Computed values

Formula, Space group, Method, Result
W4Ta, "I4/m, no. 87", MACE-MPA-0 (machine-learned potential), volume 16.4 Å³/atom
Ca4Ni, Pm-3m, LAK, density of states within about 0.2 eV of the Fermi level 0.670 states/eV per atom